[GGA-PBE] TiAu₃ (I4/mmm): magnetization M = 0.08 μB/atom
[PBE+U] MgCoF₄ (Cmmm): magnetization M = 0.50 μB/atom
[r²SCAN] CoNiSi₂ (Pmm2): magnetization M = 0.12 μB/atom
[GGA-PBEsol] cubic Mo₄GaS₈: magnetization M = 0.04 μB/atom
[vdW-DF] CoNi₂ (P3̄m1): magnetization M = 0.98 μB/atom
[revPBE] FeCoO2 (P4/mmm) (remark: not the ground state): magnetization M = 1.75 μB/atom
[r²SCAN] Ru₂FePb (Fm3̄m), (110) slab, 11.0 Å film: magnetization M = 1.20 μB/atom
[revPBE] cobalt, (111)-oriented film, about 8 Å thick: magnetization M = 1.66 μB/atom
[PBE+D3(BJ)] TiPS₃ (R3̄), free-standing 2D crystal, 1 layer (remark: doubtful): magnetization M = 0.14 μB/atom
[GGA-PBEsol] Mn3Sn (P63/mmc), (0001) surface, 6.4 Å film: magnetization M = 1.46 μB/atom
[r²SCAN] NiFe (Pmmn), (100) slab, 6.3 Å film: magnetization M = 1.85 μB/atom
[GGA-PBEsol] B20 manganese monosilicide, (001) slab, 9.1 Å film: magnetization M = 0.77 μB/atom
[DFT-LDA] CoFe (Pm3̄m), (110) slab, 15.6 Å film: magnetization M = 2.14 μB/atom
[GGA-PBEsol] LiMgPdSn-type VFeCoAl, (110) slab, 8.0 Å film: magnetization M = 0.04 μB/atom
[HSE03] CrSBr (Pmmn), sheet, 2 layers: magnetization M = 1.00 μB/atom
[HSE] rhombohedral chromium(III) chloride, free-standing 2D crystal, 1 layer: magnetization M = 0.75 μB/atom